Computed values

Formula & Symmetry & Theory & Chalcopyrite-phase relative energy from the random phase approximation (RPA) [meV atom⁻¹] & Absolute energy difference with respect to the chalcopyrite polymorph in the random-phase approximation [meV atom⁻¹] \\
\hline
ScNbN2 & #166 & the RPA on a second structure type (on r²SCAN's orbitals) & 459 & 459 \\
NaScS2 & #166 & the RPA on a second structure type (on r²SCAN's orbitals) & 264 & 264 \\